Rb$_{16}$PbTi$_{15}$O$_{40}$ in Cm by r²SCAN+U (remark: the crystal is unstable) => energy to give off O2 -0.46 eV per molecule
Ti$_{2}$TaO$_{6}$ in C2/m by r²SCAN+U (remark: the crystal is unstable) => energy to give off O2 5.33 eV per molecule